| crystal | case | theory | remark | result |
|---|---|---|---|---|
| clean (0001) surface of ruthenium | surface Ru atom (bonded to 9 Ru, and to Hf of the adsorbate; level with the adsorbate-free surface's top heavy atom; one of 2 alike) beside reacted HfCp2Cl2 (split into C10H10ClHf (on Ru) and Cl (on Ru)), coverage 0.99 × 10¹⁴ cm⁻² | RPBE ΔSCF on r2SCAN+rVV10 geometries | its lab check passed, but had no case like this; other products may be lower | Ru 3d5/2 core-level binding energy (CLBE, Fermi-level reference, aligned to one measured peak) 279.54 eV; Ru 3d5/2 binding energy shift relative to the substrate peak -0.46 eV |
| clean RuAl(110) surface | surface Ru atom (bonded to 6 Al and 4 Ru, and to 2 Cl of the adsorbate; 0.2 Å above the adsorbate-free surface's top heavy atom) beside reacted SOCl2 (split into OS (on Al and Ru) and 2 × Cl (on Al and Ru)), coverage 1.00 × 10¹⁴ cm⁻² | r2SCAN ΔSCF on r2SCAN+rVV10 geometries | its lab check passed, but had no case like this; its calibration, in a metal, may not carry over; other products may be lower | Ru 3d5/2 core-level binding energy (CLBE, Fermi-level reference, aligned to one measured peak) 278.83 eV |